First-principles data

According to r²SCAN, the (11-20) surface of NiPtO3 [R-3] (5.1 Å film) (remark: not the ground state) has a maximum local spin moment of 1.457 μ_B. According to MACE-MPA-0 (machine-learned potential), MnAl3 [P42/mnm] has an elastic constant C44 of 81.68 GPa, a maximum zone-centre vibrational frequency of the computational cell of 334.0 cm⁻¹, a Hill-averaged Poisson ratio of 0.243, a longitudinal sound velocity v_l (polycrystalline) of 6.947 km/s, an isotropic aggregate V_S of 4.050 km/s and a Debye temperature from elastic wave velocities of 529.2 K. According to r²SCAN, ScTaRuIr [F-43m] has an a of 6.360 Å. According to r²SCAN, Ag2CuIn4(001) surface [C2/m] (10.8 Å slab) has an E_surf of 0.67 J/m2. According to LDA, an Ag substitutional on Ir in Ba6IrPt2 [R-3] (1-in-4 replacement) has an electronic DOS in a window of about ±0.4 eV centered on the Fermi energy of 0.618 states/eV per atom. At the rVV10 level, a Mn substitutional on S (site 1 of 3) in titanium trisulfide [P21/m] (1-in-24 replacement) (remark: doubtful: the moment doesn't fit the electron count, so bands are partly filled on this k-mesh) shows a net spin magnetization integrated over the cell of 3.113 μ_B and a maximum local spin moment of 3.244 μ_B. At the PBEsol level, MgCd3S2Te2 [Cm] shows a formation energy of -0.65 eV atom⁻¹. According to HSE06, a C substitutional on O (next to 3 Al) in magnesium aluminate [Cmcm] (4.17% C-doped) has an a of 2.802 Å, a b lattice parameter of 9.183 Å, a c-axis lattice parameter of 9.386 Å, an average bond length at the dopant site (3 nearest neighbors) of 2.038 Å and a lattice volume change on a per-atom basis of 1.633 %. At the r²SCAN level, a neutral Zn vacancy (site 1 of 2) in BeCd3Zn2Te6 [P1] (24-atom cell) shows a mean outward relaxation of the nearest neighbours around the defect of -0.107 Å and a maximum atomic displacement in the host lattice of 0.143 Å. At the rVV10 level, BiIn3Te6 [P21/m] shows an average volume per atom of 34.3 Å3/atom. According to r²SCAN, LaYAuSi3 [Fmmm] has an a of 8.211 Å, a b lattice parameter of 8.660 Å and a c-axis lattice parameter of 14.30 Å. At the PBEsol level, a thin film exposing the (0001) face of NbRu3 (~9 Å thick) shows a WF of 4.61 eV. At the PET-MAD-S 1.6 (machine-learned potential) level, Ru3PtAl4 [R-3m] shows an elastic constant C44 of 116.3 GPa, a Hill-averaged Poisson ratio of 0.255, a longitudinal sound velocity v_l (polycrystalline) of 6.198 km/s, an isotropic aggregate V_S of 3.556 km/s and a Debye temperature from elastic wave velocities of 495.1 K. According to PBEsol, ScV2Ga4(101) surface [I4/mmm] (8.0 Å slab) has a WF of 4.64 eV. According to MACE-MPA-0 (machine-learned potential), CoS2Cl2 [C2/m] has a wavenumber of the lowest-lying optical phonon at the Brillouin zone centre (negative if imaginary) of 30.80 cm⁻¹. According to TM, CoRh3Cu4Al8 [Imm2] has an electronic DOS in a window of about ±0.4 eV centered on the Fermi energy of 0.133 states/eV per atom. At the PBEsol level, a neutral vacancy on the In sublattice (site 2 of 3) in ordered In0.75Ga0.25As [P3m1] (32-atom host supercell, chemical potentials taken from the elemental phases) (remark: doubtful) shows a formation energy E_f of 3.02 eV. At the PBEsol level, tin ditelluride [P-3m1] shows an a of 4.276 Å, a c-axis lattice parameter of 5.713 Å, a mass density of 6.862 g/cm^3, an average distance from each atom to its closest neighbor of 3.030 Å and an average distance from Sn to its 6 nearest neighbors of 3.030 Å. At the PBEsol level, RuCo3Ni3Zn [Fmm2] shows an average volume per atom of 10.9 Å3/atom. At the HSE06 level, a neutral interstitial B atom in NbMo3As6 [Cm] (30-atom host supercell, chemical potentials taken from the elemental phases) (remark: doubtful: it includes the strain energy of another functional's geometry) shows a formation energy E_f of 0.40 eV. At the r²SCAN level, a neutral V-on-Ni antisite in Na2NiVF7 [Imma] (44-atom cell) (remark: not the ground state) shows a maximum local spin moment of 1.972 μ_B. At the MACE-MPA-0 (machine-learned potential) level, the (100) surface of Ru2O5 [C2/m] (7.7 Å film) shows an E_surf of 0.53 J/m2. According to PBEsol, Ca4RhAg3(10-10) surface [R-3m] (4.4 Å slab) has a WF of 2.61 eV. According to r²SCAN, NbMnNiAl [F-43m] has an electronic DOS in a window of about ±0.4 eV centered on the Fermi energy of 0.724 states/eV per atom.